Simulation summary

1. alpha-Al2O3 (R-3c), Ga on Al's site next to interstitial Cu, charge 0, spin 1/2, about C3 symmetry, nucleus: Al with 6 O at 1.87 to 1.95 Å and 1 Cu at 2.28 Å, 4.37 Å from the atom with the most spin: hybrid DFT (HSE06) (remark: this charge is never the stable one) ²⁷Al CQ -2.90 MHz, EFG asymmetry (Vxx − Vyy)/Vzz 0.00, ∫(ρ↑ − ρ↓) dV over the atom's Voronoi cell 0.002 electrons, site-projected net spin of s character (PAW sphere) 0.001 electrons, PAW-sphere p spin population of the atom 0.001 electrons
2. 2H-AlN, complex of a Ti-for-Al substitution and a Si-for-Al substitution, charge 0, spin 1, about C1 symmetry, nucleus: Al with 4 N at 1.83 to 1.90 Å, 3.16 Å from the atom with the most spin: r2SCAN on HSE06 geometries ²⁷Al CQ -4.04 MHz, ∫(ρ↑ − ρ↓) dV over the atom's Voronoi cell 0.010 electrons